We ran RPBE//r²SCAN+rVV10 on the etch step Cl2(g) → Cl (on a further Si) + Cl (on the site's own Si and its neighbour Si), with the surface's Si-Si (the named bond) parted (the first reaction of Cl2 near the Si-Si dimer bond of (*Si)2(*SiH)SiCl) on Si(100)-(2×1), with one H on each dimer atom (1.18 nm² cell) (remark: not checked against measurements) and found that its ΔE_ads before reaction (negative if bound) is 0.12 eV and its reaction energy referenced to the separated reactants is -0.67 eV.